Simulation summary

formula, symmetry, method, titanium 3d density of states at the Fermi energy per eV per titanium atom, tantalum 5d density of states at the Fermi energy per eV per tantalum atom, nitrogen 2p density of states at the Fermi energy per eV per nitrogen atom
cubic Ti3TaN, Pm-3m, r²SCAN, 0.50, 0.60, 0.019